Computed values

At the r2SCAN+U+rVV10 level, BaCl6V2 (P-31m) shows an electron density-of-states effective mass of 7.1 m_e, a conduction band effective density of states N_c at 300 K of 4.7e+20 per cm³, a separation between the lowest conduction band and the next one of the same spin of 0.00 eV, an absolute energy difference between the majority- and minority-spin conduction band edges of 0.55 eV, an effective mass of holes of 15 m_e and a hole DOS effective mass of 16 m_e.

According to r2SCAN+rVV10, Ag2Br3Cs (Cmcm) has an electron density-of-states effective mass of 0.35 m_e, a conduction band effective density of states N_c at 300 K of 5.2e+18 per cm³, an energy difference between the first and second conduction bands of 1.64 eV, an effective mass of holes of 2.4 m_e, a hole DOS effective mass of 2.6 m_e and a N_v at 300 K of 1.1e+20 per cm³.

According to r2SCAN+rVV10, C16H20N10O4S2Zn (P-1) has an electron density-of-states effective mass of 8.9 m_e, a conduction band effective density of states N_c at 300 K of 6.6e+20 per cm³, an energy difference between the first and second conduction bands of 0.11 eV, an effective mass of holes of 9.2 m_e, a hole DOS effective mass of 6.6 m_e and a N_v at 300 K of 4.2e+20 per cm³.

According to r2SCAN+rVV10, K3La2YS6 (C2/m) has an electron density-of-states effective mass of 1.5 m_e, a conduction band effective density of states N_c at 300 K of 4.6e+19 per cm³, an energy difference between the first and second conduction bands of 0.27 eV, an effective mass of holes of 1.4 m_e, a hole DOS effective mass of 2.3 m_e and a N_v at 300 K of 8.6e+19 per cm³.

At the r²SCAN level, xenotime YPO4 (I41/amd) shows an electron density-of-states effective mass of 4.4 m_e, a conduction band effective density of states N_c at 300 K of 2.3e+20 per cm³, an energy difference between the first and second conduction bands of 0.02 eV, an effective mass of holes of 3.1 m_e, a hole DOS effective mass of 4.2 m_e and a N_v at 300 K of 2.1e+20 per cm³.

According to r2SCAN+rVV10, Rb2STe2Zn2 (C2/m) has an electron density-of-states effective mass of 0.81 m_e, a conduction band effective density of states N_c at 300 K of 1.8e+19 per cm³, an energy difference between the first and second conduction bands of 1.27 eV, an effective mass of holes of 0.70 m_e, a hole DOS effective mass of 1.5 m_e and a N_v at 300 K of 4.4e+19 per cm³.

According to r2SCAN+rVV10, BaMnSrTe3 (Pnma) has an electron density-of-states effective mass of 0.60 m_e, a conduction band effective density of states N_c at 300 K of 1.2e+19 per cm³, a separation between the lowest conduction band and the next one of the same spin of 0.07 eV, an effective mass of holes of 2.3 m_e, a hole DOS effective mass of 2.1 m_e and a N_v at 300 K of 7.5e+19 per cm³.

At the r²SCAN level, Bi2O3 (Fdd2) shows an electron density-of-states effective mass of 2.6 m_e, a conduction band effective density of states N_c at 300 K of 1.1e+20 per cm³, an energy difference between the first and second conduction bands of 0.09 eV, an effective mass of holes of 1.1 m_e, a hole DOS effective mass of 1.3 m_e and a N_v at 300 K of 3.6e+19 per cm³.

According to r²SCAN, Ag3MnSc3S8 (R-3m) has an electron density-of-states effective mass of 2.3 m_e, a conduction band effective density of states N_c at 300 K of 8.8e+19 per cm³, a separation between the lowest conduction band and the next one of the same spin of 0.54 eV, an effective mass of holes of 0.64 m_e, a hole DOS effective mass of 1.4 m_e and a N_v at 300 K of 4e+19 per cm³.

At the r²SCAN level, NaO4Rb2Re (I-4) shows an electron density-of-states effective mass of 1.8 m_e, a conduction band effective density of states N_c at 300 K of 6.1e+19 per cm³, an energy difference between the first and second conduction bands of 0.38 eV, an effective mass of holes of 6.4 m_e, a hole DOS effective mass of 15 m_e and a N_v at 300 K of 1.5e+21 per cm³.

According to r2SCAN+rVV10, Cs2EuBr4 (I4/mmm) has an electron density-of-states effective mass of 0.91 m_e, a conduction band effective density of states N_c at 300 K of 2.2e+19 per cm³, a separation between the lowest conduction band and the next one of the same spin of 0.00 eV, an absolute energy difference between the majority- and minority-spin conduction band edges of 0.06 eV, an effective mass of holes of 24 m_e and a hole DOS effective mass of 18 m_e.

At the r2SCAN+rVV10 level, C9H14N4O4 (P2_1) shows an electron density-of-states effective mass of 8.4 m_e, a conduction band effective density of states N_c at 300 K of 6.2e+20 per cm³, an energy difference between the first and second conduction bands of 0.10 eV, an effective mass of holes of 20 m_e, a hole DOS effective mass of 14 m_e and a N_v at 300 K of 1.4e+21 per cm³.

According to r2SCAN+U, FeMgNiO9P2 (Pnma) has an electron density-of-states effective mass of 6.0 m_e, a conduction band effective density of states N_c at 300 K of 3.7e+20 per cm³, a separation between the lowest conduction band and the next one of the same spin of 0.00 eV, an effective mass of holes of 3.9 m_e, a hole DOS effective mass of 6.4 m_e and a N_v at 300 K of 4.1e+20 per cm³.

According to r2SCAN+rVV10, Br3Cl2FK6 (C2/m) has an electron density-of-states effective mass of 0.43 m_e, a conduction band effective density of states N_c at 300 K of 7.1e+18 per cm³, an energy difference between the first and second conduction bands of 1.97 eV, an effective mass of holes of 3.9 m_e, a hole DOS effective mass of 6.5 m_e and a N_v at 300 K of 4.1e+20 per cm³.

According to r²SCAN, Ag2HgNpO6 (P-1) has an electron density-of-states effective mass of 6.0 m_e, a conduction band effective density of states N_c at 300 K of 3.7e+20 per cm³, a separation between the lowest conduction band and the next one of the same spin of 0.29 eV, an effective mass of holes of 2.9 m_e, a hole DOS effective mass of 4.3 m_e and a N_v at 300 K of 2.2e+20 per cm³.

At the r2SCAN+rVV10 level, Br2HNp (P6_3/mmc) shows an electron density-of-states effective mass of 16 m_e, a conduction band effective density of states N_c at 300 K of 1.6e+21 per cm³, a separation between the lowest conduction band and the next one of the same spin of 0.00 eV, an effective mass of holes of 16 m_e, a hole DOS effective mass of 21 m_e and a N_v at 300 K of 2.5e+21 per cm³.

According to r2SCAN+rVV10, BaGe2S5 (Fd-3m) has an electron density-of-states effective mass of 3.7 m_e, a conduction band effective density of states N_c at 300 K of 1.7e+20 per cm³, an energy difference between the first and second conduction bands of 0.00 eV, an effective mass of holes of 1.1 m_e, a hole DOS effective mass of 3.3 m_e and a N_v at 300 K of 1.5e+20 per cm³.

At the r2SCAN+rVV10 level, YI2 (R3m) shows an electron density-of-states effective mass of 7.9 m_e, a conduction band effective density of states N_c at 300 K of 5.6e+20 per cm³, a separation between the lowest conduction band and the next one of the same spin of 0.04 eV, an effective mass of holes of 2.9 m_e, a hole DOS effective mass of 3.5 m_e and a N_v at 300 K of 1.7e+20 per cm³.

At the r2SCAN+rVV10 level, Bi2Ge2S5 (P-3m1) shows an electron density-of-states effective mass of 0.44 m_e, a conduction band effective density of states N_c at 300 K of 7.2e+18 per cm³, an energy difference between the first and second conduction bands of 0.58 eV, an effective mass of holes of 0.49 m_e, a hole DOS effective mass of 1.6 m_e and a N_v at 300 K of 4.9e+19 per cm³.

According to r2SCAN+U, F8Ni3Rb2 (C2/m) has an electron density-of-states effective mass of 11 m_e, a conduction band effective density of states N_c at 300 K of 9.1e+20 per cm³, a separation between the lowest conduction band and the next one of the same spin of 0.00 eV, an absolute energy difference between the majority- and minority-spin conduction band edges of 0.21 eV, an effective mass of holes of 10 m_e and a hole DOS effective mass of 7.9 m_e.

At the r2SCAN+rVV10 level, BaSbTe3 (P212121) shows an electron density-of-states effective mass of 0.65 m_e, a conduction band effective density of states N_c at 300 K of 1.3e+19 per cm³, an energy difference between the first and second conduction bands of 0.00 eV, an effective mass of holes of 0.62 m_e, a hole DOS effective mass of 1.1 m_e and a N_v at 300 K of 2.8e+19 per cm³.

At the r2SCAN+U+rVV10 level, Cl4FrKMn (P2_1/m) shows an electron density-of-states effective mass of 0.45 m_e, a conduction band effective density of states N_c at 300 K of 7.5e+18 per cm³, a separation between the lowest conduction band and the next one of the same spin of 0.24 eV, an effective mass of holes of 2.1 m_e, a hole DOS effective mass of 5.0 m_e and a N_v at 300 K of 2.8e+20 per cm³.

At the r2SCAN+rVV10 level, C7H14ClNO6 (P-1) shows an electron density-of-states effective mass of 15 m_e, a conduction band effective density of states N_c at 300 K of 1.4e+21 per cm³, an energy difference between the first and second conduction bands of 0.01 eV, an effective mass of holes of 24 m_e, a hole DOS effective mass of 13 m_e and a N_v at 300 K of 1.2e+21 per cm³.

At the r²SCAN level, Al2B2BaO7 (R32) shows an electron density-of-states effective mass of 0.54 m_e, a conduction band effective density of states N_c at 300 K of 1e+19 per cm³, an energy difference between the first and second conduction bands of 1.47 eV, an effective mass of holes of 7.4 m_e, a hole DOS effective mass of 17 m_e and a N_v at 300 K of 1.8e+21 per cm³.